Computed values

[PBEsol] K2O6BrCl (R3m), +1.2% uniaxial strain along [1-100]: lattice constant a = 5.887 Å, c-axis length = 16.94 Å, density = 2.857 g cm⁻³, average distance from each atom to its closest neighbor = 1.840 Å, minimum distance from Cl to its nearest neighbors = 1.507 Å, distance from Cl to its farthest first-shell neighbor = 1.508 Å
[PBEsol] Hf2Zr2C3N (R-3m, rhombohedral), (0001) in-plane biaxial strain of -1.2%: lattice constant a = 3.225 Å, c-axis length = 32.11 Å, density = 10.15 g cm⁻³, average distance from each atom to its closest neighbor = 2.278 Å, minimum distance from C to its nearest neighbors = 2.268 Å, distance from C to its farthest first-shell neighbor = 2.312 Å
[PBEsol] CoPtNi6Si8 (Pm, monoclinic), at 5 gigapascals: lattice constant a = 5.092 Å, unit cell dimension b = 3.341 Å, c-axis length = 11.15 Å, density = 7.274 g cm⁻³, average distance from each atom to its closest neighbor = 2.260 Å, minimum distance from Pt to its nearest neighbors = 2.351 Å
[PBEsol] TaVH (Cm, monoclinic), (001) in-plane biaxial strain of -2%: lattice constant a = 4.506 Å, unit cell dimension b = 3.153 Å, c-axis length = 4.613 Å, density = 11.80 g cm⁻³, average distance from each atom to its closest neighbor = 1.817 Å, minimum distance from H to its nearest neighbors = 1.764 Å
[PBE] Ti4ZnPbC2 (P-6m2, hexagonal): lattice constant a = 3.147 Å, c-axis length = 13.83 Å, density = 6.836 g cm⁻³, average distance from each atom to its closest neighbor = 2.340 Å
[PBE] TiVP4O14 (P1, triclinic): lattice constant a = 4.890 Å, unit cell dimension b = 6.957 Å, c-axis length = 8.130 Å, density = 2.776 g cm⁻³, average distance from each atom to its closest neighbor = 1.576 Å, minimum distance from O to its nearest neighbors = 1.519 Å
[PBE] HfO2 (Pca21): lattice constant a = 5.268 Å, unit cell dimension b = 5.048 Å, c-axis length = 5.079 Å, density = 10.35 g cm⁻³, average distance from each atom to its closest neighbor = 2.068 Å; vs expt.: HfO2 (phase not stated): density = 10.2 g/cm³
[PBE+U] MgFeZn8O10 (P1, triclinic): lattice constant a = 3.292 Å, unit cell dimension b = 3.302 Å, c-axis length = 26.48 Å
[PBE] ZrGeSi4N8 (Pm, monoclinic), +3% uniaxial deformation along [001]: lattice constant a = 7.912 Å, unit cell dimension b = 3.025 Å, c-axis length = 8.197 Å, density = 3.785 g cm⁻³, average distance from each atom to its closest neighbor = 1.780 Å, minimum distance from Ge to its nearest neighbors = 1.883 Å
[PBEsol] GeBi2S2Te2 (I-4m2), at 4 GPa: lattice constant a = 5.778 Å, c-axis length = 10.62 Å, density = 7.587 g cm⁻³, average distance from each atom to its closest neighbor = 2.739 Å, minimum distance from Te to its nearest neighbors = 2.930 Å, distance from Te to its farthest first-shell neighbor = 3.140 Å
[PBE] Fe2PtNi9 (P4/mmm, tetragonal): lattice constant a = 3.586 Å, c-axis length = 10.71 Å, density = 10.06 g cm⁻³, average distance from each atom to its closest neighbor = 2.495 Å
[PBEsol] ordered Ga0.2Al0.8P (Cm, monoclinic), (001) in-plane biaxial strain of -2%: lattice constant a = 12.56 Å, unit cell dimension b = 3.787 Å, c-axis length = 9.495 Å, density = 2.772 g cm⁻³, average distance from each atom to its closest neighbor = 2.341 Å, minimum distance from Al to its nearest neighbors = 2.342 Å
[r2SCAN] α-Hf: lattice constant a = 3.199 Å, c-axis length = 5.040 Å, density = 13.27 g cm⁻³, average distance from each atom to its closest neighbor = 3.124 Å; vs expt.: a = 3.206, c = 5.087 Å (α, hcp, 298 K), density = 13.09 g/cm³ (alpha, hcp)
[PBEsol] GaAlO3 (I4/mcm), at 16 GPa: lattice constant a = 5.056 Å, c-axis length = 6.765 Å, density = 5.557 g cm⁻³, average distance from each atom to its closest neighbor = 1.844 Å, average Ga-site bond length (8 nearest neighbors) = 2.293 Å
[rVV10] ZnGe2HfO5 (P3m1): lattice constant a = 3.250 Å, c-axis length = 14.97 Å, density = 5.687 g cm⁻³, average distance from each atom to its closest neighbor = 2.046 Å
[PBE] Ga6N5P (Cm), +1% biaxial strain in the (001) plane: lattice constant a = 12.46 Å, unit cell dimension b = 3.364 Å, c-axis length = 7.890 Å, density = 5.421 g cm⁻³, average distance from each atom to its closest neighbor = 2.012 Å, minimum distance from N to its nearest neighbors = 1.970 Å